Compound & Space group & System & Method & Remark & Result \\
\hline
Mg$_{3}$WN$_{4}$ & Pmn2$_{1}$ & Co$_{\mathrm{Mg}}$, Wyckoff site 4b, x = 0.25, y = 0.33, z = 0.5, growth conditions minimizing the defect formation energy & r²SCAN with HSE06 band edges & - & defect formation energy at the valence band maximum (q = +3) 0.27 eV; defect formation energy at the valence band maximum (q = +2) -0.14 eV; defect formation energy at the valence band maximum (q = +1) 0.25 eV; defect formation energy at the valence band maximum (q = 0) 1.68 eV; defect formation energy at the valence band maximum (q = -1) 5.35 eV; defect formation energy at the valence band maximum (q = -2) 10.12 eV \\
γ-Y2Si2O7 & P21/c & O vacancy, site 2a at 0 0 0 & DD-RSH-CAM & further charges may be stable & transition level ε(+2/0) measured from the VBM 5.41 eV; transition level ε(+2/0) measured down from the CBM 3.33 eV \\